First-principles data

UV(BO3)2 [R-3] by r²SCAN+U => V/N 11.1 Å³ per atom
Lu2ZnS4 [P3m1], gap: HSE06, wavelength: 589, thickness: 500 by r²SCAN+rVV10 with independent particles and HSE06's gap, where absorption reaches 1 per μm (remark: 1.30 eV above the gap) => optical absorption edge taken at α = 1 μm⁻¹ 3.26 eV
TlCu3O2 [P-3m1] by r²SCAN+U => E_f -0.55 eV per atom
CsCuMgTe3 (112) surface [Cmcm] by r²SCAN+rVV10 (remark: perhaps lowered by a distortion) => surface formation energy 0.25 J/m^2
NaCu2AsS4 [Pmn2_1] by r2SCAN meta-GGA => magnetization M 0.00 μB per atom
CsPb2F6 [Fm-3m] by G₀W₀@r²SCAN => quasiparticle band narrowing at the Fermi energy (G₀W₀ on top of r²SCAN) -3 %, G0W0 occupied bandwidth (r2SCAN starting point) 9.16 eV, Z(EF) from r2SCAN-based G0W0 0.56
LaNiGa2 [Cmcm] by r2SCAN meta-GGA => B0 90 GPa
CaCu3V4O12 [R-3] by r²SCAN+U => E_f -2.11 eV per atom